DFT results

Task: estimate the LAK result for V4MoAl (space group P4/mmm) (under 6 GPa pressure).
Answer: density of states N(E) averaged over approximately EF ± 0.2 eV 0.747 states/eV per atom

Task: estimate the MACE-MPA-0 (machine-learned potential) result for Cu3Au-type PtCu3.
Answer: volume 13.0 Å³/atom